When MgBe2N2 (P-3m1) is calculated with r²SCAN, the minimum optical phonon frequency ω_min at the Γ point (imaginary modes negative) is 329.3 cm-1, the one-third of the trace of the high-frequency dielectric tensor is 4.370, the long-wavelength index of refraction (isotropic average) is 2.090 and the ne − no is 0.060.
We ran LDA on a sheet of PbO (on the lattice of SnO) (remark: doubtful: it relaxed to a cell whose proportions differ from the given one's by over 8%) and found that its minimum optical phonon frequency ω_min at the Γ point (imaginary modes negative) is 64.17 cm-1.
When orthorhombic In2AlP2Sb (Imm2, No. 44) (under biaxial strain of -0.75% in the (100) plane) is calculated with PET-OMAD-S (machine-learned potential), the minimum optical phonon frequency ω_min at the Γ point (imaginary modes negative) is 52.43 cm-1.
We ran SevenNet-l3i5 (machine-learned potential) on monoclinic ordered Cs0.8K0.2F (C2/m, No. 12) and found that its minimum optical phonon frequency ω_min at the Γ point (imaginary modes negative) is 40.33 cm-1.